DFT results

With r²SCAN+rVV10, we obtain for C5H16CdCl2O9P2 in P-1 a first-neighbor distance r(H–O) of 0.97 Å, a first-neighbor distance r(H–C) of 1.09 Å, a first-neighbor distance r(C–O) of 1.45 Å, a first-neighbor distance r(P–O) of 1.49 Å, a first-neighbor distance r(C–Cl) of 1.79 Å and a first-neighbor distance r(Cd–O) of 2.24 Å.